Simulation summary

| Compound | Case | Method | Remark | Result |
|---|---|---|---|---|
| the reaction CHCHCC* → C2H2* + C2* on Si/Ti-terminated C54-TiSi2(131) (axes a < b < c) | - | harmonic transition-state theory on RPBE//rev-vdW-DF2 | - | log10 of the forward rate constant in s⁻¹ (200 °C) -5.3; log10 of the forward rate constant in s⁻¹ (300 °C) -2.0; log10 of the forward rate constant in s⁻¹ (400 °C) 0.4; log10 of the backward rate constant in s⁻¹ (300 °C, per site at unit coverages) -1.9 |
| dissociation of adsorbed MoO₂Cl₂ into adsorbed MoO₂Cl and Cl on NH-precovered Mo(321) (12.6 NH per nm²) | 1.11 nm² cell | harmonic transition-state theory on optB88-vdW//rev-vdW-DF2 | the same calculation in rev-vdW-DF2 missed its lab check on clean surfaces' barriers; a bond is so stretched that an adsorbate may be little more than its pieces; it may split as it lands; the saddle has no imaginary mode on a rigid slab; may be too fast, as any rise to the separated fragments isn't counted | log10 of the forward rate constant in s⁻¹ (200 °C) 12.2; log10 of the forward rate constant in s⁻¹ (300 °C) 12.3; log10 of the forward rate constant in s⁻¹ (400 °C) 12.3 |
| the reaction Si3H8* → SiH3SiH2SiH2* + H* on Si-terminated CoSi2(111) precovered with 9.0 Cl per nm² | 1.12 nm² cell | harmonic transition-state theory on optB88-vdW//rev-vdW-DF2 | the same calculation in rev-vdW-DF2 missed its lab check on clean surfaces' barriers; the surface itself rearranges; the layer rearranges into a higher form than its reference, and a lower one may exist; may include a further rebuilding of the surface; a lower path may have been missed | log10 of the forward rate constant in s⁻¹ (200 °C) -10.2; log10 of the forward rate constant in s⁻¹ (300 °C) -6.4; log10 of the forward rate constant in s⁻¹ (400 °C) -3.7; log10 of the backward rate constant in s⁻¹ (300 °C, per site at unit coverages) 0.9; log10 of the reaction probability per collision from the gas (300 °C, if the layer doesn't block it) -18.4 |
| the reaction Al(CH3CH(CH2)CH3)2(acac)* → Al(CH3CH(CH2)CH3)(acac)* + CH3CH(CH2)CH3* on Al/Cu-terminated η2-CuAl(001) (axes b < c < a) | acac: acetylacetonate | harmonic transition-state theory on optB88-vdW//rev-vdW-DF2 | the same calculation in rev-vdW-DF2 missed its lab check on barriers | log10 of the forward rate constant in s⁻¹ (200 °C) 7.8; log10 of the forward rate constant in s⁻¹ (300 °C) 8.7; log10 of the forward rate constant in s⁻¹ (400 °C) 9.3; log10 of the backward rate constant in s⁻¹ (300 °C, per site at unit coverages) 2.7; log10 of the reaction probability per collision from the gas (300 °C) 0.0 |
| reaction Rh(CH2CHCHCH2)(Cp)* → Rh(CH2CHCHCH2)* + (Cp)* on Rh(211) precovered with 1.7 (Cp) per nm² | 1.78 nm² cell | harmonic transition-state theory on RPBE//rev-vdW-DF2 | the layer rearranges into a higher form than its reference, and a lower one may exist; the search may have missed a lower arrangement of the layer; may be too fast, as any rise to the separated fragments isn't counted; the reactant is unbound in this method, so this means little | log10 of the forward rate constant in s⁻¹ (200 °C) 11.6; log10 of the forward rate constant in s⁻¹ (300 °C) 11.8; log10 of the forward rate constant in s⁻¹ (400 °C) 12.0 |
| step in which adsorbed RuF₅ and adsorbed AlCl₃ react to give adsorbed AlCl₃F and adsorbed RuF₄ on Al/Ru-terminated RuAl(110) | - | harmonic transition-state theory on rev-vdW-DF2 | this method missed its lab check on barriers; the path may rise further; only an estimate, as no saddle converged; further bonds break past the saddle | log10 of the forward rate constant in s⁻¹ (200 °C, per site at unit coverages) 11.7; log10 of the forward rate constant in s⁻¹ (300 °C, per site at unit coverages) 11.9; log10 of the forward rate constant in s⁻¹ (400 °C, per site at unit coverages) 12.0; log10 of the backward rate constant in s⁻¹ (300 °C, per site at unit coverages) 1.3 |
| reaction Zr(Cp)* → Zr(cyclo[CCHCHCHCH])* + H* on Al-terminated D023-ZrAl3(110) | - | harmonic transition-state theory on r2SCAN+rVV10//rev-vdW-DF2 | the same calculation in rev-vdW-DF2 missed its lab check on barriers | log10 of the forward rate constant in s⁻¹ (200 °C) -5.6; log10 of the forward rate constant in s⁻¹ (300 °C) -2.4; log10 of the forward rate constant in s⁻¹ (400 °C) -0.3; log10 of the backward rate constant in s⁻¹ (300 °C, per site at unit coverages) 2.4 |
| reaction Ir(MeCp)(chd)* → Ir(chd)* + (MeCp)* on Ir(211) | chd: 1,3-cyclohexadiene | harmonic transition-state theory on r2SCAN+rVV10//rev-vdW-DF2 | the same calculation in rev-vdW-DF2 missed its lab check on barriers; an adsorbate's ring lies on the surface, and has nearly left its metal | log10 of the forward rate constant in s⁻¹ (200 °C) 3.7; log10 of the forward rate constant in s⁻¹ (300 °C) 5.3; log10 of the forward rate constant in s⁻¹ (400 °C) 6.5 |
| the reaction CH3CH(CH3)NH2* → CH3CH(CH2)NH2* + H* on Al-terminated NiAl(100) | - | harmonic transition-state theory on RPBE//rev-vdW-DF2 | - | log10 of the forward rate constant in s⁻¹ (200 °C) 0.6; log10 of the forward rate constant in s⁻¹ (300 °C) 2.6; log10 of the forward rate constant in s⁻¹ (400 °C) 4.0; log10 of the backward rate constant in s⁻¹ (300 °C, per site at unit coverages) -2.6; log10 of the reaction probability per collision from the gas (300 °C) -7.8 |
| the reaction AlH(CH3)2* → AlH(CH3)* + CH3* on Al/Ir-terminated IrAl(110) precovered with 2.9 CH2CHCH2 per nm² | 1.02 nm² cell | harmonic transition-state theory on RPBE//rev-vdW-DF2 | the barrier may be far too high, as the path may not begin at the reactant's lowest pose | log10 of the forward rate constant in s⁻¹ (200 °C) -1.1; log10 of the forward rate constant in s⁻¹ (300 °C) 1.3; log10 of the forward rate constant in s⁻¹ (400 °C) 3.0; log10 of the reaction probability per collision from the gas (300 °C, if the layer doesn't block it) -2.8 |
| reaction Ru(dmbd)(CO)3* → Ru(CH3C(CH2)C(CH2)CH2)(CO)3* + H* on Ru(10-15) precovered with 11.8 H per nm² | 1.69 nm² cell, dmbd: 2,3-dimethylbutadiene | harmonic transition-state theory on rev-vdW-DF2 | this method missed its lab check on clean surfaces' barriers; an adsorbed state may be short-lived; it may split as it lands; may be too fast, as any rise to the separated fragments isn't counted | log10 of the forward rate constant in s⁻¹ (200 °C) -2.7; log10 of the forward rate constant in s⁻¹ (300 °C) -0.2; log10 of the forward rate constant in s⁻¹ (400 °C) 1.6 |
| H loss from SiH₃CH₃* to give SiH₂CH₃* and H* on the Si-terminated (101̄2) facet of TaSi₂ already carrying 7.9 Br adatoms per nm² | 1.53 nm² cell | harmonic transition-state theory on optB88-vdW//rev-vdW-DF2 | the same calculation in rev-vdW-DF2 missed its lab check on clean surfaces' barriers; the surface itself rearranges; an adsorbed state may be short-lived; the layer has a lower arrangement that the search missed; the layer rearranges into a higher form than its reference, and a lower one may exist; may include a further rebuilding of the surface; only an estimate, as no saddle converged | log10 of the forward rate constant in s⁻¹ (200 °C) -2.0; log10 of the forward rate constant in s⁻¹ (300 °C) 0.3; log10 of the forward rate constant in s⁻¹ (400 °C) 1.9 |
| SiF₂N(CH₃)₂* → N(CH₃)₂* + SiF₂* on Si-terminated Mo₅Si₃(110) | - | harmonic transition-state theory on rev-vdW-DF2 | this method missed its lab check on barriers | log10 of the forward rate constant in s⁻¹ (200 °C) 6.3; log10 of the forward rate constant in s⁻¹ (300 °C) 7.7; log10 of the forward rate constant in s⁻¹ (400 °C) 8.7; log10 of the backward rate constant in s⁻¹ (300 °C, per site at unit coverages) 4.5 |
| elementary step Zn(C₂H₅)F* + * → Zn(C₂H₅)* + F* on Pt(111) | - | harmonic transition-state theory on optB88-vdW//rev-vdW-DF2 | the same calculation in rev-vdW-DF2 missed its lab check on barriers | log10 of the forward rate constant in s⁻¹ (200 °C) 8.7; log10 of the forward rate constant in s⁻¹ (300 °C) 9.4; log10 of the forward rate constant in s⁻¹ (400 °C) 9.9; log10 of the backward rate constant in s⁻¹ (300 °C, per site at unit coverages) 12.3; log10 of the reaction probability per collision from the gas (300 °C) 0.0 |
| the reaction Al(iPr-amd)I* → AlI* + iPr-amd* on Al-terminated Ni2Al3(10-11) | iPr-amd: N,N'-diisopropylacetamidinate | harmonic transition-state theory on rev-vdW-DF2 | this method missed its lab check on barriers | log10 of the forward rate constant in s⁻¹ (200 °C) -3.2; log10 of the forward rate constant in s⁻¹ (300 °C) -0.2; log10 of the forward rate constant in s⁻¹ (400 °C) 1.8; log10 of the backward rate constant in s⁻¹ (300 °C, per site at unit coverages) -3.2 |
| Ta(N(CH₃)₂)5(NH₃)* → Ta(N(CH₃)₂)5(NH₂)* + H* on the ε-TaN (101̄1) surface terminated in N | - | harmonic transition-state theory on rev-vdW-DF2 | this method missed its lab check on barriers; further bonds break past the saddle | log10 of the forward rate constant in s⁻¹ (200 °C) 4.5; log10 of the forward rate constant in s⁻¹ (300 °C) 5.9; log10 of the forward rate constant in s⁻¹ (400 °C) 6.9; log10 of the backward rate constant in s⁻¹ (300 °C, per site at unit coverages) -10.1 |
| WO₂Cl(ads) → WO₂(ads) + Cl(ads) on WSi₂(112) (tetragonal, Si termination, O precoverage 12.9 nm⁻²) | 1.24 nm² cell | harmonic transition-state theory on rev-vdW-DF2 | this method missed its lab check on clean surfaces' barriers; the surface itself rearranges; the layer rearranges into a higher form than its reference, and a lower one may exist; the saddle has no imaginary mode on a rigid slab; may include a further rebuilding of the surface | log10 of the forward rate constant in s⁻¹ (200 °C) 8.5; log10 of the forward rate constant in s⁻¹ (300 °C) 9.2; log10 of the forward rate constant in s⁻¹ (400 °C) 9.6; log10 of the backward rate constant in s⁻¹ (300 °C, per site at unit coverages) 10.8 |
| H loss from SiH₂I₂* to give SiHI₂* and H* on the Si-terminated (101̄2) facet of NbSi₂ already carrying 5.2 I adatoms per nm² | 1.53 nm² cell | harmonic transition-state theory on optB88-vdW//rev-vdW-DF2 | the same calculation in rev-vdW-DF2 missed its lab check on clean surfaces' barriers; the surface itself rearranges | log10 of the forward rate constant in s⁻¹ (200 °C) 4.7; log10 of the forward rate constant in s⁻¹ (300 °C) 6.0; log10 of the forward rate constant in s⁻¹ (400 °C) 6.9; log10 of the backward rate constant in s⁻¹ (300 °C, per site at unit coverages) 4.7 |
| reaction WF₆* + H* → WF₅* + HF* on the W(110) surface | - | harmonic transition-state theory on r2SCAN+rVV10//rev-vdW-DF2 | the same calculation in rev-vdW-DF2 missed its lab check on barriers; an adsorbed state has a lower form, perhaps behind a barrier; only an estimate, as no saddle converged; further bonds break past the saddle | log10 of the forward rate constant in s⁻¹ (200 °C, per site at unit coverages) 3.8; log10 of the forward rate constant in s⁻¹ (300 °C, per site at unit coverages) 5.4; log10 of the forward rate constant in s⁻¹ (400 °C, per site at unit coverages) 6.5 |
| dissociation of adsorbed HCN to adsorbed CH and N on Sc/Si-terminated ScSi(010) (unit cell with c < a < b) | - | harmonic transition-state theory on r2SCAN+rVV10//rev-vdW-DF2 | the same calculation in rev-vdW-DF2 missed its lab check on barriers | log10 of the forward rate constant in s⁻¹ (200 °C) 3.9; log10 of the forward rate constant in s⁻¹ (300 °C) 5.5; log10 of the forward rate constant in s⁻¹ (400 °C) 6.5; log10 of the reaction probability per collision from the gas (300 °C) 0.0 |
| elementary step HCOOH* + iPr-amd* → HCOO* + HiPr-amd* over Co(0001) | HiPr-amd: N,N'-diisopropylacetamidine, iPr-amd: N,N'-diisopropylacetamidinate | harmonic transition-state theory on rev-vdW-DF2 | this method missed its lab check on barriers | log10 of the forward rate constant in s⁻¹ (200 °C, per site at unit coverages) 8.6; log10 of the forward rate constant in s⁻¹ (300 °C, per site at unit coverages) 9.2; log10 of the forward rate constant in s⁻¹ (400 °C, per site at unit coverages) 9.6; log10 of the backward rate constant in s⁻¹ (300 °C, per site at unit coverages) 6.7 |
| surface step SiI₃N(C(CH₃)(NCH(CH₃)₂))(CH(CH₃)₂)* → SiI₃* + iPr-amd* on Ni/Si-terminated NiSi (010) (cell setting b < a < c) | iPr-amd: N,N'-diisopropylacetamidinate | harmonic transition-state theory on rev-vdW-DF2 | this method missed its lab check on barriers; the surface itself rearranges; a lower, chelated state may have been missed; a lower path, on which other bonds change too, may exist; only an estimate, as no saddle converged; further bonds break past the saddle | log10 of the forward rate constant in s⁻¹ (200 °C) 6.2; log10 of the forward rate constant in s⁻¹ (300 °C) 7.2; log10 of the forward rate constant in s⁻¹ (400 °C) 7.9 |
| reaction Al(hfac)* → Al* + hfac* on Al/Cu-terminated θ-CuAl2(101) | hfac: hexafluoroacetylacetonate | harmonic transition-state theory on r2SCAN+rVV10//rev-vdW-DF2 | the same calculation in rev-vdW-DF2 missed its lab check on barriers; a much lower path may exist | log10 of the forward rate constant in s⁻¹ (200 °C) -0.9; log10 of the forward rate constant in s⁻¹ (300 °C) 1.7; log10 of the forward rate constant in s⁻¹ (400 °C) 3.5 |
| SiH₂Cl₂(ads) → SiH₂Cl(ads) + Cl(ads) on acac-precovered (2.6 nm⁻²) Co/Si-terminated CoSi(100) | 1.56 nm² cell, acac: acetylacetonate | harmonic transition-state theory on RPBE//rev-vdW-DF2 | it may split as it lands; the barrier may be too low, as DFT didn't follow the whole path; the reactant is unbound in this method, so this means little | log10 of the forward rate constant in s⁻¹ (200 °C) -4.2; log10 of the forward rate constant in s⁻¹ (300 °C) -1.5; log10 of the forward rate constant in s⁻¹ (400 °C) 0.4 |